Calculated properties

According to DFT-r2SCAN, ordered Mg₀.₇₅Zn₀.₂₅ in #194 has a room-temperature resistivity of 7.0 uOhm cm.